DFT results

VPdSb in F-43m, #216, under 2.5 GPa by r²SCAN -> cell length a 6.141 angstrom, theoretical density 8.005 g cm⁻³, ⟨d_NN⟩ 2.659 angstrom, ⟨d⟩ from the Pd site to its 8 NNs 2.659 angstrom